PBEsol predicts that a (0 0 1)-oriented surface of NiAl$_{12}$ in Im-3, No. 204 (7.5 Å film) has a work function φ of 4.05 eV.